First-principles data

At the r2SCAN+rVV10 level, polar orthorhombic (Pca21) ZrO2 with Ba on 3.12% of the cation sites and compensating vacancies on 1.56% of the O sites ((001) film at -3% biaxial strain, one quasi-random Zr31BaO63 cell, single domain, axis 1 the long one and 3 along the polarization as counted from fluorite) (remark: not checked against measurements; functionals disagree widely) shows an effective thin-film piezoelectric coefficient d33,f (substrate-clamped, along the surface normal) of -1.84 pm/V. According to ωB97X-D3(BJ), the transition state of the gas-phase reaction Hf(CH3)2Cp2 + cyclo[NHSiH2NHSiH2] → Hf(NHSiH2NHSiH2(cyclo[CHCHCHCHCH]))(CH3)2Cp (singlet path; second reactant: a molecular model of a silazane ring of two Si; surface modeled: silicon nitride) (remark: another of the model's groups binds in the highest saddle, which may lie too low) has a Hf-C distance (breaking bond) of 2.71 Å, a Mayer bond order of the breaking Hf–C bond of 0.49, a Si-N distance (breaking bond) of 1.87 Å, a Mayer bond order of the breaking Si–N bond of 0.76, a r_Hf–N (forming bond) of 2.24 Å and a forming-bond Hf-N Mayer BO of 0.53. At the optB88-vdW//rev-vdW-DF2 level, the reaction 7 TiSi(s) + SiH3N(CH3)2(g) → 4 TiSi2(s) + 2 TiC(s) + TiN(s) + 9/2 H2(g) (remark: not checked against measurements) shows an E_elec(products) − E_elec(reactants) of -2.13 eV, a Gibbs reaction energy at 200 °C, all gases at 1 bar each of -4.67 eV, a Gibbs reaction energy at 300 °C, all gases at 1 bar each of -5.04 eV and a Gibbs reaction energy at 400 °C, all gases at 1 bar each of -5.42 eV. According to DFT-HSE06, a defect pair of the O vacancy and B replacing Si in quartz (SiO2) (space group P3221, #154) (spin-polarized, total moment 0 μB at charge state +1 and 1 μB at charge state 0, not the lowest-energy structure but a metastable one at charge state 0) (remark: such values missed their lab check) has an energy released on relaxing charge state +1 from the equilibrium geometry of charge state 0 to its own of 2.99 eV. According to r2SCAN+rVV10, a surface Ru atom (bonded to H, 6 Al and 4 Ru, and to C of the adsorbate; 0.1 Å above the adsorbate-free surface's top heavy atom) beside reacted AlMe2(OiPr) (split into C4H10AlO (on Al and Ru) and CH3 (on Ru)) on bare RuAl(110) (coverage 1.00 per nm²) (remark: other products may be lower) has an interatomic distance between bonded Ru and H atoms of 1.87 Å, a distance from Ru to its nearest bonded Al neighbour of 2.56 Å, a longest Ru-Al bond distance of 2.66 Å, a minimum bond distance r_min(Ru–Ru) of 2.81 Å, a max. Ru-Ru bond distance of 3.08 Å and a surface–adsorbate Ru–C bond length of 2.40 Å. According to ωB97X-D3(BJ), gaseous BeBr⁻ (singlet, anion of: beryllium monobromide) has a Be-Br internuclear distance of 2.165 Å. According to r2SCAN with HSE06 band edges, Y on Si's site in 4H-SiC (space group P63mc) (on the 2a site with 4 C neighbours at a mean 1.88 Å, in the growth that favours it most, with chemical potentials relative to the elements of -1.23 eV for Y and -0.58 eV for Si) (remark: not converged with the cell's size; not checked against measurements) has a formation energy (charge +1, Fermi level at VBM) of 4.28 eV, a formation energy (charge 0, Fermi level at VBM) of 4.73 eV, a formation energy (charge -1, Fermi level at VBM) of 5.71 eV and a formation energy (EF = Eg/2) of 4.15 eV. According to r2SCAN on r2SCAN+rVV10 geometries, a C atom (bonded to 3 H and N; one of 4 alike) of intact adsorbed SiMe2(NMe2)2 on clean α-Al2O3(0001) (adsorbed at a surface density of 0.73 × 10¹⁴ per cm²) (remark: at best metastable, as a reacted form is lower) has a net Bader charge of the carbon atom in the ground state of 0.27 e, a QTAIM charge of C in the presence of the core hole, including the hole's charge of -0.82 e, a ΔN_Bader of the adsorbate (core-hole state minus ground state, overestimates charge transfer) of 0.09 and a spread of initial-state C 1s binding-energy shifts over like sites (maximum minus minimum) of 0.35 eV. According to r2SCAN+rVV10//rev-vdW-DF2, the surface reaction SiCl3* → SiCl2* + Cl* on the Ni-terminated δ-Ni2Si(100) surface (axes b < a < c) (remark: not checked against measurements) has a ΔE of reaction with adsorbates at infinite separation of -0.31 eV. At the r2SCAN+rVV10 on rescaled rev-vdW-DF2 geometries level, Ag in place of one Cu atom 4.1 Å below the Cu(111) surface (remark: the same calculation in rev-vdW-DF2 missed its lab check on pure metals) shows a substitution energy E_sub (Ag on the Cu site, elemental solid reference states) of 0.54 eV. At the B2GP-PLYP-D3(BJ)//ωB97X-D3(BJ) level, the gas-phase dissociative ionization e⁻ + BBr3(py) → BBr3 + pyridine⁺ + 2 e⁻ (py: pyridine) (remark: not checked against measurements) shows a minimum energy thermochemically required for the reaction at 0 K of 10.40 eV. According to ωB97M-V/C-PCM//B3LYP-D4, H3O⁺-assisted Si–O bond scission by HF in the gallium silicate cluster Si(OH)3-OGa(OH)2(H2O) in water (associative route in 1 M pre-associated etchant with 3 extra explicit solvent waters) (remark: this method missed its lab check; includes the metal's uptake of water; the metal may hold too few waters; forms with a further bridge, which can be much lower, were left out) has a complexation free energy at 25 °C (reactant complex minus separated reactants) of -17.8 kJ mol⁻¹, a ΔG at 25 °C from the separated reactants to the first transition state (Si–F bond formation with hydrogen transfer) of 41.7 kJ mol⁻¹, a relative free energy ΔG of the adduct IM1 at 25 °C (separated reactants taken as zero) of 30.3 kJ mol⁻¹, a relative Gibbs energy of TS2 (2 H transfers, 25 °C, separated reactants = 0) of 27.7 kJ mol⁻¹, a second-intermediate free energy referenced to the free reactants (adduct, 25 °C) of 2.0 kJ mol⁻¹ and a Gibbs free energy change at 25 °C from the separated reactants to the third transition state (2 H transfers) of 18.0 kJ mol⁻¹. According to PBE0-D3(BJ)//ωB97X-D3(BJ), an intermediate of the gas-phase ligand exchange Ir(acac)(CO)2 + BH3 → IrH(CO)2 + BH2OC(CH3)(CHC(CH3)(O)) (singlet, with both the old and the new bonds; acac: acetylacetonate) (remark: not checked against measurements) has a relative enthalpy at 298 K (vs. separated reactants) of -74.2 kJ mol⁻¹. According to ωB97M(2)//PBE0-D3(BJ), the gas-phase reaction GeH3Ph → GeH2 + C6H6 (remark: not checked against measurements) has a ΔH(298 K) of reaction of 140.3 kJ mol⁻¹. According to r2SCAN+rVV10, a free-standing (100) slab of tetragonal (P42/nmc) ZrO2 with 12 cation layers (bare slab, Miller indices for a 3.6 × 3.6 × 5.2 Å cell) (remark: not checked against measurements) has an average nearest-neighbour bond length in cation plane 1 counted inwards from the surface (mean of upper and lower faces) of 2.115 Å, an average nearest-neighbour bond length in cation plane 2 counted inwards from the surface (mean of upper and lower faces) of 2.146 Å, an average nearest-neighbour bond length in cation plane 3 counted inwards from the surface (mean of upper and lower faces) of 2.118 Å, an average nearest-neighbour bond length in cation plane 4 counted inwards from the surface (mean of upper and lower faces) of 2.149 Å, an average nearest-neighbour bond length in cation plane 5 counted inwards from the surface (mean of upper and lower faces) of 2.138 Å and an average nearest-neighbour bond length in cation plane 6 counted inwards from the surface (mean of upper and lower faces) of 2.150 Å. According to rev-vdW-DF2, interstitial Si inside the layer in free-standing monolayer 2H-WSe2 (remark: the same atoms are lower as another defect; not checked against measurements) has a binding energy of the free neutral atom to the sheet (positive if bound) of 0.86 eV. At the transition-state theory on rev-vdW-DF2//r2SCAN+rVV10 level, the reaction N-H* + Hf(OiPr)4 → N-Hf(OiPr)3* + iPrOH (Hf(OiPr)4 = tetraisopropoxohafnium) at a full inhibitor layer of acetic acid (bound by AcOH + NH2* → C2H3O2* + NH3; 4.3 per nm²), less one molecule per cell, on amorphous Si3N4 surface with 4.3 NH2 nm⁻² and 4.3 NH nm⁻² (10 Pa gas pressure, 1.16 nm² cell) (remark: not checked against measurements; crowded by its periodic images; its edge-sharing tetrahedra may be unusually reactive; one patch of a glass that a learned potential made; the slab has a lower form; with estimated vibrations) shows an Arrhenius activation energy for reaction from the adsorbed state (250 °C) of 1.17 eV and a log10 of the forward rate constant from the adsorbed state (s⁻¹) at 250 °C of 1.8. At the ωB97M-V//ωB97X-D3(BJ) level, gaseous GeH2(OMe)2 (name: dimethoxygermane) (remark: not checked against measurements; the ion is at best metastable) shows an EA_adiab of -0.41 eV and an anion vertical electron detachment energy (VEDE) of 1.74 eV. At the scalar-relativistic MP2 level, an isolated neutral He–Rh atom pair (pair energy minus the sum of the isolated-atom energies, lowest state found) (remark: not checked against measurements) shows an E_int at R = 0.7 Å of 65.10 eV, an E_int at R = 0.8 Å of 38.74 eV, an E_int at R = 0.9 Å of 23.21 eV, an E_int at R = 1 Å of 13.80 eV, an E_int at R = 1.1 Å of 8.070 eV and an E_int at R = 1.2 Å of 4.610 eV. According to ωB97M-V/C-PCM//B3LYP-D4, the reaction HCl + SiF(OH)2(OSiH3) → SiH3(OH) + SiFCl(OH)2 in aqueous solution (1 M in pure H2O, no dissociation, no explicit solvent waters) (remark: checked against only a few measurements) has a reaction free energy at 25 °C of 27.0 kJ mol⁻¹. At the DFT-r2SCAN level, N replacing O in orthorhombic hafnium oxide HfO2 (space group Pca21, #29) (ground-state configuration in each charge state) (remark: the supercell may bias an open shell's anisotropy; not checked against measurements) shows a lowest principal value of the force dipole tensor at defect charge q = 0 (positive when it dilates the crystal) of -0.4 eV, an intermediate eigenvalue of the elastic dipole tensor in charge state 0 (positive for lattice expansion) of 3.6 eV and an elastic dipole tensor, max. principal value (q = 0, > 0 for expansion) of 4.4 eV. According to ωB97M-V/SMD//B3LYP-D4, H3O⁺-assisted hydrolysis of Si(OH)F2–OSi(OH)3 (a cluster mimicking SiO2) at the Si–O bond in water (microsolvated by 3 extra waters, 1 mol/L etchant, associative route, not the most favorable path found) (remark: this method missed its lab check; probably too high, as the hydronium must stay beside the bond) has a largest free energy barrier at 25 °C measured from the reactants or any preceding minimum of 83.3 kJ mol⁻¹. According to DD-PBE0, STHs (O-O peroxide defect, q = +2) in a-In-Ga-O (In/Ga = 1/2) (in the few-Å vicinity of a VBM O atom, initially threefold coordinated by Ga (1.84, 1.88, 1.96 Å)) (remark: a learned potential made the glass; not checked against measurements, and a related check on crystals missed; a single hole may be bound too weakly; one site in one model) has an effective Hubbard correlation energy U of the defect of -0.89 eV. At the unimolecular rate theory on CCSD(T)//PBE0-D3(BJ) level, gaseous cyclo[C(CH(CH3)2)CH2CH2C(CH3)CHCH] (10 Pa in N2 carrier gas at 100 Pa) (remark: the same calculation in ωB97M-V missed its lab check on main-group rates; faster routes may be missing) shows a log10 of the upper-bound overall first-order rate of one-step unimolecular decomposition in s⁻¹ at 100 °C of -20.3, a log10 of the upper-bound overall first-order rate of one-step unimolecular decomposition in s⁻¹ at 200 °C of -11.9, a log10 of the upper-bound overall first-order rate of one-step unimolecular decomposition in s⁻¹ at 300 °C of -6.4, a log10 of the upper-bound overall first-order rate of one-step unimolecular decomposition in s⁻¹ at 400 °C of -2.6 and a T at which k_uni,max = 0.01 s⁻¹ (upper bound, all one-step unimolecular decomposition channels) of 420 °C.